Calculated properties

compound, symmetry, functional, m_e* [m₀]
copper(III) oxide, R-3c, r2SCAN meta-GGA, 1.80